Within rev-vdW-DF2, an ordered monolayer of the carboxylic acid C12H25NO2 (R-COOH → RCOO* + ½ H2, R = 11-aminoundecyl) on clean ruthenium (0001) surface (remark: this kind of calculation missed its lab check) is found to have a packing density with the lowest energy per molecule among 3.97, 4.54 and 5.29 of 3.97 molecules/nm².
An ordered monolayer of the silanetriol C11H27NO3Si (O-H* + R-Si(OH)3 → O-Si(OH)2R* + H2O, R = 11-aminoundecyl) on hexagonal 4H-SiC(0001) with one OH per top-layer Si was studied in BEEF-vdW on rev-vdW-DF2 geometries (remark: this kind of calculation missed its lab check; on the hexagonally stacked one of this polytype's two terraces; the silanes aren't cross-linked), where its packing density with the lowest energy per molecule among 3.49, 4.07 and 4.88 equals 4.07 molecules/nm².
An ordered monolayer of the amine C10H6F17N (R-NH2 → RNH2*, R = 1H,1H,2H,2H-perfluorodecyl) on β-Ga2O3, clean (010) surface was studied in BEEF-vdW on rev-vdW-DF2 geometries (remark: this kind of calculation missed its lab check), where its most favorable packing density by energy per molecule (1.46 or 2.91) equals 1.46 molecules/nm².
Within r2SCAN+rVV10 on rev-vdW-DF2 geometries, an ordered monolayer of the sulfonic acid C6H6O3S (R-SO3H → RSO3* + H*, R = phenyl, H* on a surface anion) on bare rutile TiO2(110) (remark: this kind of calculation missed its lab check; sensitive to the slab's thickness; at one density or more, not every molecule is bonded to the surface; at one density or more, protons moved, so the layer isn't quite the equation's product) is found to have a packing density with the lowest energy per molecule among 2.61, 3.49 and 5.23 of 2.61 molecules/nm².
Within r2SCAN+rVV10 on rev-vdW-DF2 geometries, an ordered monolayer of the phosphonic acid C6H7O3P (R-PO(OH)2 → RPO3H* + H*, R = phenyl, H* on a surface anion) on clean RuO2(110) surface (remark: this kind of calculation missed its lab check; r2SCAN+rVV10's magnetism here may be an artefact; at one density or more, not every molecule is bonded to the surface; at one density or more, protons moved, so the layer isn't quite the equation's product; at one density or more, without spin, though the layer may be magnetic) is found to have a packing density with the lowest energy per molecule among 2.55, 3.4 and 5.1 of 2.55 molecules/nm².
Within r2SCAN+rVV10 on rev-vdW-DF2 geometries, an ordered monolayer of the carboxylic acid C7HF5O2 (R-COOH → RCOO* + ½ H2, R = pentafluorophenyl) on clean gold (111) surface (remark: this kind of calculation missed its lab check; without the herringbone reconstruction) is found to have a packing density with the lowest energy per molecule among 2.75, 3.43 and 3.92 of 3.92 molecules/nm².
Within r2SCAN+rVV10 on rev-vdW-DF2 geometries, an ordered monolayer of the carboxylic acid C9H18O2 (R-COOH → RCOO* + H*, R = octyl, H* on a surface anion) on clean GaN(10-10) surface (remark: this kind of calculation missed its lab check) is found to have a packing density with the lowest energy per molecule among 2.43, 3.04 and 4.06 of 3.04 molecules/nm².
Within r2SCAN+rVV10 on rev-vdW-DF2 geometries, an ordered monolayer of the carboxylic acid C5H10O2 (R-COOH → RCOO* + ½ H2, R = butyl) on clean palladium (111) surface (remark: this kind of calculation missed its lab check; r2SCAN+rVV10's magnetism here may be an artefact) is found to have a packing density with the lowest energy per molecule among 3.81, 4.36 and 5.09 of 3.81 molecules/nm².